Simulation summary

[DFT (r2SCAN)] Ba2MnCrP4O14 (P1): net magnetization = 0.41 μB per atom
[r2SCAN+SOC] WPd5Cu4 (P4/mmm, #123), (110) facet, thickness t = 7.9 Å: workfunction = 4.84 eV
[DFT (LDA)] CdZn3O4 (P2_1, #4), neutral cadmium interstitial, 32 atoms per supercell, pure elements as reference (remark: doubtful: it includes the strain energy of another functional's geometry): defect formation energy = 1.62 eV
[hybrid DFT (HSE06)] Pt2PdSi4 (R-3m, #166): DOS within ~0.2 eV of E_F = 0.258 states/eV per atom
[PET-OMat-S (machine-learned potential)] Ni8B3C (P422, #89): Voigt–Reuss–Hill shear modulus = 70.57 GPa, Young's modulus E in the Hill approximation = 193.5 GPa, highest Γ-point phonon frequency of the simulation cell = 546.8 cm^-1, Poisson's ratio (Voigt–Reuss–Hill average) = 0.371, polycrystalline longitudinal elastic wave velocity v_l = 6.489 km s⁻¹, isotropic aggregate V_S = 2.941 km s⁻¹
[DFT-PBEsol] AgCo2NiF8, (010)-oriented slab, thickness ≈ 10 Å, indices referred to the ordered cell, Cl substituted for the outermost F: mean distance to the closest neighbouring atom = 2.029 angstrom, thickness excluding van der Waals radii = 10.35 angstrom, shortest interatomic distance between a substituted site and the remainder of the film = 2.266 angstrom
[PET-OMat-S (machine-learned potential)] Ru3Ir (P-6m2), (11-20) surface, 8.1 Å film: surface energy σ = 3.23 J/m²
[hybrid DFT (HSE06)] Sc2IrPt (P4/mmm, #123): mean Fermi velocity ⟨v_F⟩ = 7.686 10⁵ m/s